Simulation summary

CdSn₃O₄ (C2/m, no. 12) by rev-vdW-DF2 → electron effective mass m* 0.66 m₀
AlSc₂N₃ (Immm, no. 71) by WC (remark: doubtful) → electron effective mass m* 0.31 m₀
NbTaAl₂O₈ (Cm, no. 8) by r2SCAN+D3(BJ)-ATM → electron effective mass m* 1.52 m₀
Zn₄SiGe₃N₈ (P1, no. 1), -2.4% strain applied along the [010] axis by r2SCAN+D3(BJ) → electron effective mass m* 0.24 m₀
BiLi₂SbO₆ (R3, no. 146) by LDA → electron effective mass m* 0.44 m₀
Pb2ZrTiO6 (P4/mmm) by PBEsol (remark: doubtful) → electron effective mass m* 0.75 m₀
ordered AlAs₀.₅P₀.₅ (P3m1, no. 156), lattice parameters set to Ga₂AsP values by PBEsol → electron effective mass m* 0.32 m₀
GaAl3N4 (C2/m), -1% biaxial strain in the (001) plane by PBEsol → electron effective mass m* 0.29 m₀
ordered Ga₀.₇₅Al₀.₂₅P (Amm2, no. 38), external pressure of 6 GPa by rSCAN (remark: doubtful) → electron effective mass m* 0.45 m₀
Sn₂Pb₅S₅Se₂ (R3m, no. 160), +3% biaxial strain parallel to (10-10), zero out-of-plane strain by PBE (remark: doubtful) → electron effective mass m* 0.40 m₀
CSi2O6 (C2) by mBJ → electron effective mass m* 0.60 m₀
TiO₂ (P3₁21, no. 152), -0.5% strain applied along the [0001] axis by rSCAN → electron effective mass m* 1.22 m₀ [expt.: unstrained TiO2 (anatase, I41/amd): electron mass = 1 m_e (single crystal)]
rhombohedral GeTe, +1.5% biaxial strain parallel to (0001) by PBE (remark: doubtful) → electron effective mass m* 0.18 m₀
ordered Mg₀.₅Zn₀.₅Se (P-4m2, no. 115), +1% biaxial strain parallel to (100), zero out-of-plane strain by PBE → electron effective mass m* 0.14 m₀
Lu₂MgO₄ (I4/mmm, no. 139), lattice parameters set to MgSc₂O₄ values by LAK → electron effective mass m* 0.39 m₀
Sc₅InN₆ (P-3m1, no. 164) by PBE → electron effective mass m* 0.34 m₀